compound & case & functional & remark & result \\
\hline
ZnEt2 adsorbed on α-cristobalite SiO2(101) with 2.4 OSiMe3 and 2.4 OH per nm² & molecular adsorption, coverage 0.61 nm⁻² & HSE06-D3//r2SCAN+rVV10 & not checked against measurements; distant slab atoms move, so it may depend on the cell's size; one of several forms of this termination & adsorption energy E_ads (negative = exothermic) -0.88 eV \\
low-density amorphous structure of InGaZnO₄ at 4.75 grams per cubic centimetre & O atom (bonded to 1 In and 3 Zn; 3.64 Å from the defect) at an O vacancy holding one H (charge -1; as H on metal; the missing O was bonded to 2 In, 1 Ga and 1 Zn; nearest metals Zn at 2.1 Å, Ga at 2.2 Å, In at 2.6 Å, Ga at 3.2 Å and In at 3.2 Å) & LAK on r2SCAN geometries & such values missed their lab check; a learned potential made the glass; it may ionize in a larger cell; metals trap two of the electrons, and in HSE06 such forms are almost never as stable as charge +1; includes a lasting rearrangement of the glass & C_Q(¹⁷O) -1.39 MHz \\
Ru(cyclo[CCHCHCHCH])* on Ru(101̄1) & - & rev-vdW-DF2 & this method missed its lab check & formation energy relative to Ru(s), CH₄(g) and H₂(g) 4.81 eV \\
monoclinic HfO₂ & substitutional Be on the Hf site, total magnetization (μB): 0 for q = 0, 1 for q = -1, metastable minimum for q = -1 & r2SCAN & it has rearranged away from the named sites; the same atoms are lower as another defect; one charge is never the lowest (negative U); the carrier changes its orbital on the way; one vibration describes it poorly; the host also self-traps holes; from an extrapolated curve; such barriers missed their lab check, and real ones can be far lower & classical activation energy for hole capture at charge -1, from the CC diagram 0.60 eV; non-radiative hole-capture barrier by Marcus theory, starting from charge state -1 0.33 eV \\